Computed values

| formula | case | functional | remark | initial-state average ICOHP of the back bonds to Cu left unbroken, for surface Cu that gains 2 added F neighbors [eV] | mean ICOHP of the intact Cu–Cu back bonds after modification, for surface Cu bonded to 2 added F [eV] |
|---|---|---|---|---|---|
| F-covered Cu(100) at a coverage of 15.8 F atoms/nm², starting from the clean surface | 1.01 nm² cell | r2SCAN+rVV10 | a rebuilt layer, which a real surface needn't reach; from a provisional projection | -0.89 | -0.77 |